crystal & space group & system & theory & remark & result \\
\hline
SiHCH$_3$/NbSi$_2$(10-12) (Si-terminated) & - & - & rev-vdW-DF2 & - & shortest bond from adsorbate Si to surface Si 2.51 Å; shortest bond from adsorbate Si to surface Nb 2.57 Å; shortest bond from adsorbate H to surface Nb 1.92 Å; C-H bond length within the adsorbate 1.10 Å; C-Si bond length within the adsorbate 1.88 Å; Si-H bond length within the adsorbate 1.73 Å \\
the reaction MoO2I2* → MoOI2* + O* on Mo(321) & - & - & r²SCAN+rVV10//rev-vdW-DF2 & the same calculation in rev-vdW-DF2 missed its lab check; it probably has a faster way to split; further bonds break past the saddle & activation barrier from the adsorbed reactant 0.18 eV; energy of the transition state relative to the gas-phase reactant -7.63 eV \\
alpha-Ge & - & Cr substitutional (Cr$_{Ge}$), total magnetization (μB): 2 for q = 0, 3 for q = -1 & HSE06 & may be a broken-symmetry spin state & mass-weighted displacement ΔQ between the charge states (0/-1) 3.60 amu^½ Å; largest displacement of an atom between the charge states (0/-1) 0.18 Å \\
a-SiO$_2$ (4.1 OH/nm²) & - & reaction O-[C3H9Si]* + Hf(OiPr)4 → O-Hf(OiPr)3* + [C3H9Si]OiPr (Hf(OiPr)4 = tetraisopropoxohafnium) at a full inhibitor layer of (dimethylamino)trimethylsilane (bound by SiMe3(NMe2) + H* → SiC3H9* + C2H7N; 2.8 per nm²), cell footprint 1.45 nm² & ωB97M-V//r²SCAN+rVV10 & not checked against measurements; one patch of a glass that a learned potential made; the separated products may be too high; the slab has a lower form & reaction energy (from the separated reactants to the separated products) -0.40 eV \\
Ta_Co substitution at the Σ11 (113)[1-10] STGB in CaF2-type CoSi$_2$ & - & 1.07 solute atoms/nm² & PBEsol & not checked against measurements & segregation energy from the same sort of site in bulk CoSi2 (negative if bound) (most stable site) -2.23 eV \\
purple plague (Al$_2$Au) & Fm-3m, cubic & r2SCAN-relaxed structure & PBEsol & - & ballistic conductance per area (across the (001) plane) 0.743 ×10¹⁵ S/m²; ballistic conductance per area (across the (110) plane) 0.719 ×10¹⁵ S/m²; ballistic conductance per area (across the (111) plane) 0.762 ×10¹⁵ S/m² \\
Hf(NH$_3$)Br$_4$* → Hf(NH$_3$)Br$_3$* + Br* on Hf/N-terminated HfN(100) & - & - & rev-vdW-DF2 & this method puts whole depositions too far uphill; the program warned about an electronic state & reaction energy (each species adsorbed separately) 0.61 eV \\
Si(111):H (one H per top-layer Si) & - & reaction Si-H* + SiH2(NEt2)2 → Si-SiH2(NEt2)* + HNEt2 (ligand exchange on a hydrogen-ended surface), calculated in a cell of 1.15 square nanometers & r²SCAN+rVV10 & - & change in the cell's outward dipole (after the step, with any gaseous product gone, from the surface before the step) 0.25 e Å \\
the gas-phase dissociative electron attachment e⁻ + InFCl → InF + Cl⁻ & - & - & ωB97M-V//ωB97X-D3(BJ) & not checked against measurements & thermochemical threshold energy at 0 K -1.85 eV \\
a-HfO$_2$ (6.7 OH/nm²) & - & MoCl5 adsorbed on a full inhibitor layer of butanethiol (bound by BuSH + OH* → C4H9S* + H2O; 3.3 per nm²), cell footprint 1.19 nm² & transition-state theory on optB88-vdW//r²SCAN+rVV10 & not checked against measurements; one patch of a glass that a learned potential made; with estimated vibrations & Arrhenius activation energy of molecular desorption (400 °C) 1.60 eV; log10 of the rate constant of molecular desorption in s⁻¹ (250 °C) 3.6; log10 of the rate constant of molecular desorption in s⁻¹ (400 °C) 7.1; log10 of the rate constant of molecular desorption in s⁻¹ (550 °C) 9.2 \\
SiH$_4$ on clean monoclinic ZrO$_2$(001) & - & coverage 0.93 per nm², reacted: split into SiH3 (on O and Zr) and H (on Zr), 1 Si-H bond opened & rev-vdW-DF2//r²SCAN+rVV10 & not checked against measurements; the surface is metastable, as it has a lower form; other products may be lower & reactive adsorption energy from the gas (negative if exothermic) -1.51 eV \\
clean Ru(0001) & - & reaction Hf(NEtMe)4 → Hf(NEtMe)3* + NEtMe* (Hf(NEtMe)4 = tetrakis(ethylmethylamido)hafnium) at a full inhibitor layer of bis(dimethylamino)dimethylsilane (bound by SiMe2(NMe2)2 → SiC6H17N2* + ½ H2; 1.9 per nm²), less one molecule per cell,, cell footprint 1.57 nm² & rev-vdW-DF2//r²SCAN+rVV10 & not checked against measurements; an unconfirmed saddle & transition-state energy (relative to the separated reactants) 0.34 eV; activation barrier (from the adsorbed state) 1.51 eV; shift of the transition-state energy by the inhibitor (inhibited less uninhibited surface, each at its best site) 2.65 eV \\
wurtzite AlN & P63mc & Pd on Al's site & DD-RSH-CAM & - & zero phonon line (electron capture at charge 0) 3.43 eV; relaxation energy (electron capture at charge 0) 0.62 eV; mean phonon energy (electron capture at charge 0) 86 meV; lower bound on the Huang Rhys factor (electron capture at charge 0) 7.2; classical barrier to nonradiative capture (electron capture at charge 0) 3.17 eV; emission peak if radiative (electron capture at charge 0) 2.81 eV \\
hexagonal La$_2$O$_3$ & - & oxygen divacancy (V$_{O}$–V$_{O}$), charge -2, spin 1, on the O site with 6 La at a mean 2.73 Å and the O site with 4 La at a mean 2.39 Å, about Cs symmetry, nucleus: La with 6 O at 2.41 to 3.05 Å, with the most spin & HSE06 & - & net spin on the atom (in its Voronoi cell) 0.484 electrons; net s spin on the atom (in its PAW sphere) 0.008 electrons; net p spin on the atom (in its PAW sphere) 0.020 electrons; net d spin on the atom (in its PAW sphere) 0.166 electrons; net f spin on the atom (in its PAW sphere) 0.021 electrons \\
a-InGaZnO$_4$ at a low density of 5.24 g/cm³ & - & O atom (bonded to 2 In and 1 Ga; 2.89 Å from the defect) at an O vacancy holding one H (charge +1; as H on metal; the missing O was bonded to 2 In and 1 Ga; nearest metals In at 2.0 Å, Ga at 2.0 Å, In at 2.1 Å, Ga at 3.0 Å and In at 3.5 Å) & r²SCAN & not checked against measurements; a learned potential made the glass; without the cell's charged background, about 0.2 eV higher per unit of positive charge; with the core hole its sign may differ & initial-state O 1s binding-energy shift (relative to its element's mean in the defect-free film) -0.20 eV; initial-state O 1s binding-energy shift (relative to the same atom without the defect) -0.07 eV \\
substitutional N on the O site in amorphous In-Zn-O (In:Zn = 1:3) & - & - & DD-PBE0 & a learned potential made the glass; not checked against measurements, and a related check on crystals missed; a single hole may be bound too weakly & standard deviation over sites of the effective correlation energy U 0.30 eV \\